According to r²SCAN+rVV10, IrF<sub>3</sub> (#167) has a net magnetic moment μ of 0.00 μB per atom.